Crystal & Space group & measured & Theory & Result \\
\hline
orthorhombic BaAg$_2$P$_4$ & No. 70 & - & DFT (r2SCAN) & ΔH$_f$ -0.34 eV per atom \\
monoclinic In$_2$Ti$_3$TeO$_{12}$ & No. 3 & - & DFT (r2SCAN) & volume 11.4 Å3/atom \\
tetragonal PbEu$_2$SnTe$_4$ & No. 123 & - & DFT (r2SCAN) & volume 34.8 Å3/atom \\
monoclinic KMoCl$_3$ & No. 15 & - & r2SCAN+U & ΔH$_f$ -1.50 eV per atom \\
CdAlCl4 & P-1 & - & hybrid DFT (HSE06) & theoretical E$_g$ (direct) 4.14 eV \\
rhombohedral BiScS$_3$ & No. 161 & - & DFT (r2SCAN) & ΔH$_f$ -1.27 eV per atom \\
cubic DyRh4In3 & Im-3m, cubic & - & DFT (r2SCAN) & ρ$_{calc}$ 11.13 g cm⁻³; E$_{compound}$ − E$_{competing}$ phases 15 meV per atom; electronic DOS g(E$_F$) 0.47 per eV per atom \\
Na$_2$NiAlF$_7$ weberite & - & - & r2SCAN+U & ΔH$_f$ -3.17 eV per atom \\
orthorhombic BaAu$_8$As & No. 71 & - & DFT (r2SCAN) & ΔH$_f$ -0.26 eV per atom \\
tetragonal LuLF (LiLuF$_4$) & No. 88 & bulk modulus 85 GPa (scheelite, 298 K, Birch-Murnaghan fit, synchrotron powder XRD) & DFT (r2SCAN) & K$_0$ 93 GPa \\
PbHgF4 & I41/amd & - & r2SCAN+rVV10 & shear modulus G 14 GPa; Young's modulus of elasticity 40 GPa \\
Ti5VGa2 & Pm & - & DFT-PBEsol & ρ$_{calc}$ 5.85 g cm⁻³; electronic DOS g(E$_F$) 1.46 per eV per atom \\